Computed values

YMgAu in P-62m was studied in r²SCAN, where its D_calc equals 7.58 g/cm³, its decomposition energy ΔE_d (compound minus competing phases) equals -35 meV per atom, its E_coh per atom equals 3.82 eV per atom and its N(E_F) equals 0.70 per eV per atom. As2OS2 in P4/nmm was studied in HSE06+D3, where its D_calc equals 4.80 g/cm³ and its decomposition energy ΔE_d (compound minus competing phases) equals 241 meV per atom. Within r²SCAN, RhAl2Si2 in C2/m is found to have a D_calc of 4.60 g/cm³, a decomposition energy ΔE_d (compound minus competing phases) of 148 meV per atom, an E_coh per atom of 4.77 eV per atom and a N(E_F) of 0.23 per eV per atom. Within r²SCAN, Cu2ZnSiSe2S2 in P1 is found to have a D_calc of 4.72 g/cm³, a decomposition energy ΔE_d (compound minus competing phases) of 5 meV per atom and an E_coh per atom of 3.69 eV per atom. lithium orthothioborate in Pnma was studied in r²SCAN, where its D_calc equals 1.68 g/cm³, its decomposition energy ΔE_d (compound minus competing phases) equals -6 meV per atom and its E_coh per atom equals 4.01 eV per atom. Na3YSi6O15 in C2/m was studied in r²SCAN, where its D_calc equals 2.82 g/cm³, its decomposition energy ΔE_d (compound minus competing phases) equals -10 meV per atom and its E_coh per atom equals 6.10 eV per atom. Within PBEsol, Ni3Sn4 in C2/m is found to have a D_calc of 8.84 g/cm³, a decomposition energy ΔE_d (compound minus competing phases) of -15 meV per atom and a N(E_F) of 0.40 per eV per atom. When it is measured, the density is 8.65 g/cm³ (298 K). TaNiGe in Pnma was studied in r²SCAN+rVV10, where its D_calc equals 12.47 g/cm³, its decomposition energy ΔE_d (compound minus competing phases) equals -79 meV per atom, its E_coh per atom equals 6.25 eV per atom and its N(E_F) equals 0.45 per eV per atom. Within r²SCAN, Rb2Cr3Te6 in C2/m is found to have a D_calc of 5.06 g/cm³, a decomposition energy ΔE_d (compound minus competing phases) of -4 meV per atom, an E_coh per atom of 3.03 eV per atom and a N(E_F) of 0.19 per eV per atom. Within r²SCAN, Pb2ZrS4 in Pbam is found to have a D_calc of 5.90 g/cm³, a decomposition energy ΔE_d (compound minus competing phases) of 22 meV per atom and an E_coh per atom of 4.45 eV per atom. Within r²SCAN, Ca3GaN3 in P21/c is found to have a D_calc of 3.78 g/cm³, a decomposition energy ΔE_d (compound minus competing phases) of 41 meV per atom and an E_coh per atom of 4.27 eV per atom. ilmenite-type calcium stannate was studied in rev-vdW-DF2, where its D_calc equals 5.08 g/cm³ and its decomposition energy ΔE_d (compound minus competing phases) equals -12 meV per atom. In the lab, CaSnO3 (perovskite type, Pnma) shows a density of 5.572 g/cm³ (X-ray cell volume). Sc2V3O8 in C2 was studied in r²SCAN, where its D_calc equals 4.05 g/cm³, its decomposition energy ΔE_d (compound minus competing phases) equals 114 meV per atom and its E_coh per atom equals 6.46 eV per atom. Cd3BeS4 in I-42m was studied in r²SCAN+rVV10, where its D_calc equals 4.52 g/cm³, its decomposition energy ΔE_d (compound minus competing phases) equals 26 meV per atom and its E_coh per atom equals 3.38 eV per atom. Within r²SCAN, alpha-quartz germanium dioxide in P3121 is found to have a D_calc of 4.25 g/cm³, a decomposition energy ΔE_d (compound minus competing phases) of 58 meV per atom and an E_coh per atom of 4.95 eV per atom. Experimentally, GeO2 (P3121) has a density of 4.228 g/cm³ (hexagonal, α-quartz type) and a cohesive energy of 4.9094 eV per atom (hexagonal, 0 K). Within r²SCAN, Tl3TaO4 in P63 is found to have a D_calc of 7.04 g/cm³ and a decomposition energy ΔE_d (compound minus competing phases) of 54 meV per atom. Within r²SCAN, titanium monotelluride in Pnma is found to have a D_calc of 6.48 g/cm³, a decomposition energy ΔE_d (compound minus competing phases) of 42 meV per atom, an E_coh per atom of 4.26 eV per atom and a N(E_F) of 0.54 per eV per atom. Within r²SCAN, La5Bi2O12 in C2/m is found to have a D_calc of 6.84 g/cm³, a decomposition energy ΔE_d (compound minus competing phases) of 83 meV per atom, an E_coh per atom of 5.86 eV per atom and a N(E_F) of 0.12 per eV per atom. Mg2Ga2SeS4 in P-3m1 was studied in vdW-DF3-opt2, where its D_calc equals 3.51 g/cm³ and its decomposition energy ΔE_d (compound minus competing phases) equals 42 meV per atom. zinc-blende beryllium polonide was studied in r²SCAN, where its D_calc equals 7.14 g/cm³, its decomposition energy ΔE_d (compound minus competing phases) equals -121 meV per atom and its E_coh per atom equals 3.12 eV per atom. As measured, it has a density of 7.3 g/cm³ (sphalerite). Within r²SCAN, SrCa3O4 in Pm-3m is found to have a D_calc of 3.83 g/cm³, a decomposition energy ΔE_d (compound minus competing phases) of 45 meV per atom and an E_coh per atom of 5.54 eV per atom. Within r²SCAN, ScNiGa2 in Cmcm is found to have a D_calc of 6.60 g/cm³, a decomposition energy ΔE_d (compound minus competing phases) of -44 meV per atom, an E_coh per atom of 4.28 eV per atom and a N(E_F) of 0.36 per eV per atom. Hf5Ge2Sb2 in Cmce was studied in r²SCAN, where its D_calc equals 11.46 g/cm³, its decomposition energy ΔE_d (compound minus competing phases) equals 11 meV per atom, its E_coh per atom equals 5.65 eV per atom and its N(E_F) equals 0.37 per eV per atom. Pr3Ni4Ga2 in C2/m was studied in r²SCAN, where its D_calc equals 7.69 g/cm³, its decomposition energy ΔE_d (compound minus competing phases) equals -4 meV per atom and its N(E_F) equals 0.71 per eV per atom. ScAg5 in C2/m was studied in r²SCAN, where its D_calc equals 9.04 g/cm³, its decomposition energy ΔE_d (compound minus competing phases) equals 61 meV per atom, its E_coh per atom equals 3.16 eV per atom and its N(E_F) equals 0.46 per eV per atom. Sn3Te4 in Pm-3m was studied in HSE06, where its D_calc equals 6.29 g/cm³ and its decomposition energy ΔE_d (compound minus competing phases) equals 176 meV per atom. Ba12Ir2Au5 in Pm was studied in r²SCAN, where its D_calc equals 7.10 g/cm³, its decomposition energy ΔE_d (compound minus competing phases) equals 74 meV per atom, its E_coh per atom equals 3.39 eV per atom and its N(E_F) equals 0.58 per eV per atom. Within r²SCAN, NiHf2N2 in P-3m1 is found to have a D_calc of 10.40 g/cm³, a decomposition energy ΔE_d (compound minus competing phases) of 547 meV per atom, an E_coh per atom of 6.45 eV per atom and a N(E_F) of 0.30 per eV per atom. Within r²SCAN+rVV10, barium triselenide in P-421m is found to have a D_calc of 5.51 g/cm³, a decomposition energy ΔE_d (compound minus competing phases) of -43 meV per atom and an E_coh per atom of 3.85 eV per atom. When it is measured, the density is 5.52 g/cm³ (BaS3 type, X-ray powder diffraction). Within r²SCAN+U, BaSr2Y2Cu2PtO10 in C2/m is found to have a D_calc of 6.47 g/cm³ and a decomposition energy ΔE_d (compound minus competing phases) of 42 meV per atom. Ba3Pd4Sb4 in C2/m was studied in r²SCAN, where its D_calc equals 7.26 g/cm³, its decomposition energy ΔE_d (compound minus competing phases) equals -5 meV per atom, its E_coh per atom equals 3.93 eV per atom and its N(E_F) equals 0.45 per eV per atom. Within r²SCAN, Mn3Sn2Ge in P6/mmm is found to have a D_calc of 7.29 g/cm³, a decomposition energy ΔE_d (compound minus competing phases) of 91 meV per atom, an E_coh per atom of 3.37 eV per atom and a N(E_F) of 0.38 per eV per atom.